Calculated properties

tetragonal intermetallic Pt5Ni (space group P4/mmm, #123), spins alternating (100) planes / GGA-PBEsol / volume 14.2 Å³/atom
orthorhombic intermetallic Hf2Zr4FeSn2 (space group Amm2, #38) / r²SCAN / density of states within about 0.2 eV of the Fermi level 0.962 states/eV per atom / shear modulus (Hill average) 59.64 GPa / Young's modulus (Hill average) 153.1 GPa / Poisson's ratio (Hill average) 0.283 / longitudinal speed of sound in a polycrystal 4.716 km/s / transverse speed of sound in a polycrystal 2.593 km/s